With PET-OMat-S (machine-learned potential), we obtain for Sn2InCu (P-3m1) a B_0 of 42 GPa.

Calculations on GaInSeTe (R3m) (-1% (0001) biaxial strain) with SevenNet-0+D3(BJ) (machine-learned potential) yield a total energy per atom referenced to zero strain of 0.929 meV per atom and an average in-plane normal stress (+ tensile, − compressive) of -0.514 GPa.

With PBEsol, we obtain for CuPt-ordered GaInSb2 a theoretical density of 5.622 g/cm3, a mean nearest-neighbour distance of 2.695 Å, an a-axis length of 4.468 Å, a length of lattice vector c of 21.94 Å and an average distance from the Sb site to its 4 nearest neighbors of 2.740 Å.

Calculations on TaGaBa2O6 (P4/mmm) (+1.2% (100) biaxial strain) with r²SCAN (remark: without LO-TO splitting) yield a highest Γ-point phonon frequency of 685 cm⁻¹.

With LDA, we obtain for AlBN2 (P3m1) (+2% biaxial strain in the (0001) plane) an orientationally averaged effective hole mass (harmonic average) of 0.829 m₀.

Calculations on a 2D slab of W2SSe3 (uniaxial ΔL/L_0 = +3% along the in-plane direction orthogonal to a shortest lattice vector) with r²SCAN (remark: doubtful) yield an electron affinity (EA) of 3.81 eV.

With r2SCAN+rVV10, we obtain for Ir2RhNiAl4 (P4mm) (+2.25% biaxial strain in the (001) plane) a theoretical electronic band gap of 0.00 eV.

Calculations on VMg2F8 (I-42m) with r²SCAN yield a largest single-site spin moment (m_max) of 0.990 Bohr magnetons.